When F on O's site next to Si on Hf's site in HfO2 in Pca21 is calculated with PBE0 (remark: some electrons of F_O–Si_Hf(-2) may be the host's own; some electrons of F_O–Si_Hf(-3) may be the host's own), the ε(3−/2−) − Ev is 6.02 eV.

When the (110) facet of indium vanadate in Cmcm (terminated by half a plane of In over O) is calculated with r2SCAN, the outward displacement of the outermost In atoms relative to the slab centre is -1.21 Å.